Simulation summary

| Formula | Space group | Method | Bulk elastic modulus [GPa] |
|---|---|---|---|
| Ge$_9$Si | I$\bar{4}$, No. 82 | DFT-LDA | 75 |
| AgCu$_4$Sn | F$\bar{4}$3m, No. 216 | r2SCAN meta-GGA | 124 |
| RhNiAl2 | P4/mmm | DFT (PBEsol) | 191 |
| Ba2TiS2Te2 | I4/mmm | DFT (PBEsol) | 50 |
| TiNbGaC | P$\bar{6}$m2, No. 187 | DFT (PBEsol) | 175 |
| orthorhombic VWPt₂ | Cmmm, orthorhombic | DFT (PBEsol) | 298 |
| AgHg$_2$GaTe$_4$ | I$\bar{4}$2m, No. 121 | DFT (PBEsol) | 45 |
| Sc$_2$Hf$_2$BiSb | I4mm, No. 107 | PET-OMat-S (machine-learned potential) | 82 |